Computed values

We ran r2SCAN meta-GGA on Ta<sub>2</sub>FeCoIr<sub>2</sub>Zn<sub>2</sub> [P-4m2] and found that its nearest neighbours (Co–Zn) is 2.63 Å, its nearest neighbours (Ir–Zn) is 2.63 Å, its nearest neighbours (Ta–Fe) is 2.63 Å and its nearest neighbours (Ta–Ir) is 2.63 Å.
We ran r2SCAN meta-GGA on Mg<sub>4</sub>Ni<sub>3</sub>Pd [R-3m] and found that its field gradient Vzz (Pd) is -0.46 ×10²¹ V/m², its field gradient's asymmetry (Pd) is 0.00, its quadrupole coupling size (Pd) is 7.33 MHz and its highest NQR line (Pd) is 2.20 MHz.
We ran r2SCAN+rVV10 on SrCuSbSe<sub>3</sub> [P2<sub>1</sub>/m] and found that its distance to the next valence band is 0.20 eV.
We ran r2SCAN meta-GGA on BiZrTaO<sub>6</sub> [P-31c] and found that its electrons per atom (filled shells, Ta 5d) is 2.3, its band centre from the valence band top (filled shells, Ta 5d) is -4.60 eV, its electrons per atom (filled shells, O 2p) is 4.9 and its band centre from the valence band top (filled shells, O 2p) is -3.25 eV.
We ran r2SCAN meta-GGA on Hf<sub>6</sub>Ni<sub>16</sub>Ge<sub>7</sub> [Fm-3m] (remark: metallic, and in good metals electrons carry most of the heat) and found that its bulk over shear modulus is 2.07, its longitudinal sound speed is 5.45 km/s, its transverse sound speed is 2.96 km/s, its mean sound speed is 3.30 km/s, its Debye temperature is 417 K and its minimum lattice thermal conductivity is 1.1 W/(m K).
We ran r2SCAN meta-GGA on Sc<sub>2</sub>Ni<sub>2</sub>Zn [P4/mbm] and found that its interband ε2 (0.5 eV) is 118, its interband ε2 (0.75 eV) is 49, its interband ε2 (1 eV) is 38, its interband ε2 (1.25 eV) is 32, its interband ε2 (1.5 eV) is 27 and its interband ε2 (2 eV) is 17.
When MnAlPaO<sub>5</sub> [C2/c] is calculated with HSE06 hybrid DFT, the theoretical band gap is 3.32 eV.
We ran r2SCAN meta-GGA on La<sub>8</sub>Al<sub>2</sub>Sn [Immm] and found that its formation energy is -0.30 eV/atom.
We ran r2SCAN meta-GGA on Np<sub>2</sub>Pd<sub>2</sub>In [P4/mbm] and found that its field gradient Vzz (Pd) is 10.2 ×10²¹ V/m², its field gradient's asymmetry (Pd) is 0.50, its quadrupole coupling size (Pd) is 163 MHz, its highest NQR line (Pd) is 46.8 MHz, its field gradient Vzz (In) is 5.98 ×10²¹ V/m² and its field gradient's asymmetry (In) is 0.22.
When BaSrCuGeSi2 [Fmmm] is calculated with r2SCAN meta-GGA, the mean Bader charge (Ba) is 1.23 e, the mean Bader charge (Sr) is 1.38 e, the mean Bader charge (Cu) is -0.40 e, the mean Bader charge (Ge) is -0.95 e and the mean Bader charge (Si) is -0.63 e.
When Hf<sub>4</sub>AgIn [Cmmm] is calculated with r2SCAN meta-GGA (remark: metallic, and in good metals electrons carry most of the heat), the bulk over shear modulus is 2.50, the longitudinal sound speed is 3.63 km/s, the transverse sound speed is 1.85 km/s, the mean sound speed is 2.07 km/s, the Debye temperature is 223 K and the minimum lattice thermal conductivity is 0.53 W/(m K).
When La4ZrSn3 [I4/mcm] is calculated with r2SCAN meta-GGA, the field gradient Vzz (La) is 14.6 ×10²¹ V/m², the field gradient's asymmetry (La) is 0.73, the quadrupole coupling size (La) is 72.7 MHz, the highest NQR line (La) is 14.7 MHz, the field gradient Vzz (Zr) is -2.51 ×10²¹ V/m² and the field gradient's asymmetry (Zr) is 0.00.